Simulation summary

## MgFeClI2Br, sheet
MACE-MPA-0 (machine-learned potential) results
enthalpy of mixing from the two-dimensional end members MgFeClBr3 and MgFeClI3 of the same structure type: -9.102 meV atom⁻¹